Calculated properties

the aqueous cleavage of the Si-C bond of Si(OH)3-CH2Cl (a cluster model of a low-k film, as made or after a plasma) by water, 3 further explicit waters, in pure water, associative path by DLPNO-CCSD(T)/CBS//B3LYP-D4 plus ωB97M-V/SMD solvation (remark: this method missed its lab check) -> free energy of activation ΔG_act (25 °C, max. rise from reactants or any prior minimum) 180.3 kJ/mol, log10 of the Eyring rate constant per bond (s⁻¹) in pure water at 25 °C -18.8
HfCp2Me2 adsorbed on Co(0001), with a full layer of H in fcc hollows, coverage 1.19 per nm², intact by r²SCAN+rVV10 -> net QTAIM charge of the adsorbate -0.02 e, change in work function on adsorption (ΔΦ) 0.07 eV, size of the Hirshfeld-partitioned spin moment on the adsorbed species 0.00 μ_B
non-crystalline Si3N4 functionalized with NH2 at 4.3 groups/nm² and NH at 4.3 groups/nm², In atom (bonded to 3 C, and to N of the surface) of intact adsorbed InMe3, surface coverage 0.86 nm⁻² by PBEsol ΔSCF on r²SCAN+rVV10 geometries (remark: not checked against measurements; one small patch, and a learned potential made the glass; the surface is metastable, as it has a lower form; at best metastable, as a reacted form is lower) -> core-level shift (CLS) of In 3d5/2 relative to indium coordinated by 3 C in a free trimethylindium molecule -2.65 eV
amorphous In-Ga oxide (In:Ga = 1:2), Ga atom (bonded to 4 O; 3.92 Å from the defect) at interstitial H (charge -1; as H on metal; nearest metals In at 1.8 Å, In at 2.0 Å, Ga at 2.8 Å, In at 3.0 Å and In at 3.6 Å) by DFT (r2SCAN) (remark: not checked against measurements; a learned potential made the glass; usually not the lowest form at this charge; includes a lasting rearrangement of the glass; without the cell's charged background, about 0.2 eV higher per unit of positive charge; with the core hole its sign may differ) -> initial-state Ga 1s binding energy relative to the average for gallium in the defect-free film 0.13 eV, Ga 1s binding energy shift in the initial-state approximation, relative to the same atom without the defect -0.03 eV
wet-etch step in which aqueous HF2⁻ breaks the SiF-Si bond at a Si(111)-like corner of the H-capped Si10 cage, 3 additional explicit water molecules, 1 M etchant, associative mechanism by ωB97M-V/C-PCM//B3LYP-D4 (remark: this method missed its lab check) -> free energy of activation ΔG_act (25 °C, max. rise from reactants or any prior minimum) 88.6 kJ/mol, log10 of the Eyring rate constant per bond (s⁻¹) at 25 °C and 1 M etchant -2.7
TiAl3 [I4/mmm], Mo on Ti's site by DFT (r2SCAN) -> QTAIM atomic charge q(Mo) -1.85 e, magnetic moment on the Mo atom 0.0 μ_B, relaxation volume -4.4 Å^3, nearest Mo–Al separation 2.69 angstrom
cyclo[CH(CH3)CH2CH2CH2CH2]* + * → cyclo[C(CH3)CH2CH2CH2CH2]* + H* over Rh(211) by RPBE//rev-vdW-DF2 -> E_TS relative to the gas-phase reactant 1.01 eV
Si, vacancy-O pair (V_Si–O_i), charge -1, spin 1/2, about C2v symmetry, nucleus: Si with 4 Si at 2.36 to 2.38 Å, 2.38 Å from the atom with the most spin, mean of 2 alike by r²SCAN on HSE06 geometries (remark: rough, as it's sensitive to the k-mesh; the isotropic part lacks core polarization) -> ²⁹Si isotropic hf coupling (A_xx + A_yy + A_zz)/3 -26.5 MHz, ²⁹Si dipolar hyperfine coupling T (A∥ = a_iso + 2T) -4.23 MHz
layered hexagonal phase of GaN containing zinc at 12.5% and zirconium at 12.5% of the cation sites, constrained to stay flat, σ = 0, single SQS configuration, Ga36Zn6Zr6N48 by HSE06 on r²SCAN+rVV10 geometries (remark: not checked against measurements) -> E − E_wz 309.9 meV per formula unit
antiparallel bilayer of PtS2 on H-MoTe2 with its upper layer shifted 1/6 of the cell's long diagonal from AbA AcB stacking, sites lettered from the bottom, anions in capitals, strained to a common lattice, AbA BaC is at 1/3 by r²SCAN+rVV10 (remark: not checked against measurements) -> relative energy with respect to AbA BaC stacking 57.66 meV per unit cell, vertical separation between the closest atomic planes of neighboring layers 3.658 angstrom, electrostatic potential offset between vacuum plateaus (top minus bottom) -174.9 mV
a-HfO2 slab with 6.7 surface OH per nm², reaction O-H* + Ru(tmm)(CO)3 → O-Ru(CO)3(tmm·H)* (Ru(tmm)(CO)3 = tricarbonyl(trimethylenemethane)ruthenium) at a full inhibitor layer of (dimethylamino)trimethylsilane (bound by SiMe3(NMe2) + H* → SiC3H9* + C2H7N; 2.5 per nm²), at a gas pressure of 10 Pa, in a 1.19 nm² simulation cell by transition-state theory on optB88-vdW//r²SCAN+rVV10 (remark: not checked against measurements; from a constrained structure, not a true saddle; one patch of a glass that a learned potential made; the product can fall back, so it assumes a further step that takes 1 s; with estimated vibrations) -> log10 of the net rate per site in s⁻¹ at 150 °C, ignoring competing reactions -19.6, log10 of the net rate per site in s⁻¹ at 250 °C, ignoring competing reactions -18.6, log10 of the net rate per site in s⁻¹ at 350 °C, ignoring competing reactions -18.0
interstitial O in a stack of a-SiO2 between Ru(0001) electrodes, O-enriched by 1.1 per nm², 1.1 Å from the outermost atomic plane of the electrode at interface 2, 10.5×10¹³ cm⁻² by DFT (PBEsol) (remark: one site in one model; only its sign was checked against measurements) -> electron barrier shift (positive for an increase in effective work function) 0.06 eV
reaction NiF* → Ni* + F* on the Ni/Si-terminated NiSi(111) surface by rev-vdW-DF2 (remark: this method missed its lab check; a bond is so stretched that an adsorbate may be little more than its pieces; no saddle was found on the path) -> top of the proposed energy profile, referenced to the adsorbed reactant 0.00 eV
beta-Ga2O3, C incorporated on the O sublattice, charge +1, spin 1/2, on the O site with 3 Ga at a mean 1.87 Å, about Cs symmetry, nucleus: O with 4 Ga at 1.91 to 2.07 Å, 2.73 Å from the atom with the most spin, mean of 2 alike by r²SCAN on HSE06 geometries (remark: this charge is never the stable one) -> electric quadrupole interaction constant eQV_zz/h of O-17 -1.73 MHz, N↑ − N↓ in the atom's Voronoi cell 0.030 electrons
YPt2In [P6_3/mmc], structure optimized with r2SCAN by DFT (r2SCAN) -> ρ₀λ product along a (constant mean free path approximation) 12.1 ×10⁻¹⁶ Ω m², product of bulk resistivity and electron mean free path for current along c, with constant mean free path 17.0 ×10⁻¹⁶ Ω m², ρ_0λ from the directionally averaged conductivity in the constant-mean-free-path approximation 13.4 ×10⁻¹⁶ Ω m²
reaction RuF4* → RuF3* + F* on Al-terminated RuAl(100) precovered with 5.6 CH3 per nm², in-plane cell area 1.07 nm² by rev-vdW-DF2 (remark: this method puts whole depositions too far uphill; the layer rearranges into a higher form than its reference, and a lower one may exist) -> surface reaction energy ΔE, each adsorbate in its own cell -1.27 eV